Calculations on the etch step (*O)2SiF2 + HF(g) + NH3(g) → (*O)SiF3 + *OH + NH3(g) (HF breaking the Si-O back bond, with NH3 as the proton's relay) on α-quartz SiO2(0001) slab terminated with 9.7 fluorine atoms per nm² (cell area 1.44 nm²) with r²SCAN+rVV10 (remark: one edge is a state of the slab's back; the saddle covers only a later part of the step) yield a computed band gap of the thin slab at the transition state, including surface states of 6.21 eV. With r²SCAN+rVV10, we obtain for the etch step (*Si)2(*SiH)SiH + HCl(g) → (*Si)2SiHCl + *SiH2 (HCl breaking the Si-Si dimer bond; biaxially strained by +2%) on hydrogen-passivated Si(100)-2×1 surface with one hydrogen atom on each dimer atom (cell area 1.23 nm²) (remark: its k-points omit Γ, so the gap may be too wide) a computed band gap of the thin slab before the reaction step, including surface states of 1.65 eV, a computed band gap of the thin slab at the transition state, including surface states of 1.68 eV and a computed band gap of the thin slab with adsorbed products, including surface states of 1.69 eV. With HSE06-D3(BJ)//r²SCAN+rVV10, we obtain for the reaction NH2* + aniline → NHPh* + NH3 (surface group's replacement) on amorphous Si3N4 with 4.3 NH2 and 4.3 NH per nm² (cell area 1.16 nm²) (remark: its edge-sharing tetrahedra may be unusually reactive; one patch of a glass that a learned potential made) a computed band gap of the thin slab after the reaction step (surface states included, any gas-phase product removed) of 4.38 eV, a vacuum-referenced highest occupied level of the reacted slab once any volatile product has desorbed of -5.44 eV and a position of the reacted slab's lowest empty electronic state relative to E_vac after release of any product gas of -1.06 eV. With HSE06-D3(BJ)//r²SCAN+rVV10, we obtain for the etch step (*NH)2(*O)SiF + HF(g) → (*NH)2SiF2 + *OH (HF breaking the Si-O back bond) on amorphous Si2N2O with 1.7 NH2, 3.4 OH and 3.4 NH per nm² (at the Si that starts bonded to F at 1.59, O at 1.64, N at 1.69 and N at 1.71 Å, whose 1.64 Å bond breaks, 1.18 nm² cell) (remark: its edge-sharing tetrahedra may be unusually reactive; one patch of a glass that a learned potential made; one site of one small amorphous model; the surface is metastable, as it has a lower form) a computed band gap of the thin slab with adsorbed products, including surface states of 5.26 eV. With HSE06-D3(BJ)//r²SCAN+rVV10, we obtain for the etch step (*Si)SiH3 + *Ge-H → *Si + *Ge + SiH4(g) (SiH4 leaving, with a neighbour's H; once the site has reacted with 2 H2) on H/Si0.5Ge0.5(100)-(2×1) at a coverage of one H on each dimer atom (starting coordination of the Si site: 3 H at 1.48, 1.48, 1.49 Å + 1 Si at 2.35 Å, scissile bond 2.35 Å, A_cell = 1.22 nm²) (remark: its k-points omit Γ, so the gap may be too wide; one random arrangement of the alloy) a computed band gap of the thin slab before the reaction step, including surface states of 2.20 eV, a HOMO level of the slab before the etch step (E_vac = 0) of -5.31 eV, a lowest unoccupied level of the slab relative to the vacuum level before reaction of -3.11 eV and a computed band gap of the thin slab at the transition state, including surface states of 0.92 eV. Calculations on the etch step (*Ge)2(*GeH)GeH + H2O(g) + H2O(g) → (*Ge)(*GeH)GeH(OH) + *GeH + H2O(g) (H2O breaking the Ge-Ge back bond, with a second H2O as the proton's relay) on hydrogen-passivated Ge(100)-2×1 surface with one hydrogen atom on each dimer atom (cell area 1.28 nm²) with HSE06-D3(BJ)//r²SCAN+rVV10 (remark: its k-points omit Γ, so the gap may be too wide) yield a computed band gap of the thin slab before the reaction step, including surface states of 1.75 eV, a HOMO level of the slab before the etch step (E_vac = 0) of -5.11 eV, a lowest unoccupied level of the slab relative to the vacuum level before reaction of -3.36 eV, a computed band gap of the thin slab at the transition state, including surface states of 1.62 eV, a computed band gap Eg of the thin slab after reaction (surface states included, any gas-phase product removed) of 1.78 eV and a vacuum-referenced energy of the slab's highest occupied state after reaction and desorption of any volatile product of -5.44 eV. With r²SCAN+rVV10, we obtain for the reaction H2O(g) + H* → OH* + H2(g) (exchange with a surface group; the molecule's H atom bonds to the surface group's H atom, and the rest of the molecule stays on the surface) at a surface Ga atom on otherwise clean GaN(11-20) (cell area 1.14 nm²) (remark: its k-points omit Γ, so the gap may be too wide) a computed thin-slab band gap including surface states before the reaction of 2.67 eV, a computed thin-slab band gap including surface states at the transition state of 2.71 eV and a computed band gap of the thin slab after the reaction step (surface states included, any gas-phase product removed) of 2.72 eV. With r²SCAN+rVV10, we obtain for the etch step *GaF2 + HCl(g) → *GaF2-Cl + H (on 1 F) (HCl splitting its H-Cl bond) on fluorinated β-Ga2O3(010), with 2.9 terminal F and 8.7 bridging F per nm² (at a site with one Ga that starts bonded to F at 1.75, F at 1.99, O at 1.87, O at 1.87 and O at 2.05 Å, 1.37 nm² cell) (remark: the surface is metastable, as it has a lower form) a computed band gap of the thin slab before the reaction step, including surface states of 3.27 eV.